Computed values

1. GaRhRuTi (space group F4̄3m), (111) facet, terminated by a half-occupied layer of Ti over Rh: r2SCAN vacuum work function 3.36 eV
2. low-temperature Al₁₁Mn₄, (001) facet, terminated by Mn over 2 Al: r2SCAN vacuum work function 4.33 eV
3. L12 Al₃Li, (100) facet, terminated by 2 Al over LiAl: r2SCAN vacuum work function 4.45 eV
4. HfZr2N (space group Cmc21), (001) surface, ending in N over HfZr: r2SCAN vacuum work function 4.47 eV
5. 1T-LiTiS2 (space group P-3m1), (0001) surface, ending in half a plane of Li over S: r2SCAN vacuum work function 2.08 eV
6. Hg₂Ge₂AsP₃ (space group C2), (001) facet, terminated by As over Hg: r2SCAN vacuum work function 4.42 eV
7. Y4Si3 (space group I-43d), (100) surface, ending in half a plane of Y over Si: r2SCAN vacuum work function 2.86 eV
8. Ga₄Ca (space group I4/mmm), (001) facet, terminated by a half-occupied layer of Ca over Ga: r2SCAN vacuum work function 3.53 eV
9. laitakarite (Bi4Se3) (space group R-3m), (0001) surface, ending in Se over Bi: r2SCAN+rVV10 vacuum work function 5.03 eV
10. BaIrGe3 (space group I4mm), (101) surface, ending in half a plane of Ba over Ge and Ge: r2SCAN vacuum work function 2.46 eV
11. MgDy₂Ge₂ (space group P4/mbm), (110) facet, terminated by Dy over Ge: r2SCAN vacuum work function 2.75 eV
12. Cr₆YGe₆ (space group Amm2), (010) facet, terminated by YCr₂Ge₂ over 2 Ge: r2SCAN vacuum work function 3.91 eV